InPdTiMg (P4mm), substitutional cadmium impurity at the indium site, sublattice concentration 1/8 | DFT-r2SCAN | ΔE_sub: 0.18 eV
(100)-oriented AlIn2NAs2 surface (I-4m2), 7.9 Å thick film | DFT-r2SCAN | electron affinity (EA): 4.69 eV
AlRh7Ni6Ag2 (I-42m) | MACE-MPA-0 (machine-learned potential) | enthalpy of formation: 0.01 eV per atom
(100)-oriented La3GeN surface (P4/mbm), 10.5 Å thick film | DFT-r2SCAN | E_surf: 0.73 J/m2
Ni4Ti (I4/m) | r2SCAN+rVV10 | atomic volume: 11.2 Å³/atom
(100)-oriented NiPt2Fe3 surface (C2/m), 12.8 Å thick film | DFT-HSE06 | DOS within ~0.2 eV of EF: 0.374 states/eV per atom | DOS spin polarization near EF: -33.92 % | max. atomic spin moment ms: 3.485 Bohr magnetons
γ-dinickel orthosilicate, substitutional carbon impurity at the oxygen site, 12.5% C doping | DFT-r2SCAN | length of lattice vector a: 8.062 Å | average distance from the dopant site to its nearest neighbor: 1.896 Å | per-atom volume change ΔV/V0: 0.731 %
thallium trichlorostannate (TlSnCl3) (P-1), neutral krypton interstitial defect, relative to the pure elements, supercell of 30 atoms | rVV10 | formation energy E_f: 1.08 eV
(010)-oriented NbAgRb2S4 surface (Fddd), 10.1 Å thick film | DFT-PBEsol | E_surf: 0.24 J/m2
(10-10)-oriented Au2U surface (P6/mmm), 12.4 Å thick film | rVV10 (remark: not the ground state) | workfunction: 4.92 eV
CaSb2O4 (C2/m), 2D sheet, 1L | r2SCAN+rVV10 | calculated energy band gap: 3.44 eV
ZnBe2Te3 (Cc), neutral vacant beryllium site (site 2 of 2), calculated in a cell of 36 atoms | DFT-r2SCAN (remark: doubtful: the moment doesn't fit the electron count, so bands are partly filled on this k-mesh) | calculated width of the largest electronic gap close to EF: 2.223 eV | calculated highest occupied to lowest unoccupied eigenvalue gap: 0.000 eV
(010)-oriented Co5IrSc6 surface (Cmmm), 13.1 Å thick film | DFT-HSE06 (remark: doubtful) | DOS spin polarization near EF: 19.24 %
Sn2Ni9Sb (P4/mmm), substitutional iron impurity at the nickel site (site 4 of 4), sublattice concentration 1/36 | DFT-r2SCAN | DOS within ~0.4 eV of EF: 0.622 states/eV per atom | DOS spin polarization near EF: -3.85 % | total spin magnetic moment of the cell: 2.15 Bohr magnetons | max. atomic spin moment ms: 2.781 Bohr magnetons
Al3Cu2NiScY2 (Amm2) | r2SCAN+rVV10+SOC | DOS within ~0.4 eV of EF: 0.674 states/eV per atom
SnTiBa2O6 (Fm-3m), substitutional fluorine impurity at the oxygen site, sublattice concentration 1/24 | DFT-PBEsol (remark: doubtful: the cell isn't fully relaxed) | total spin magnetic moment of the cell: 0.494 Bohr magnetons | max. atomic spin moment ms: 0.114 Bohr magnetons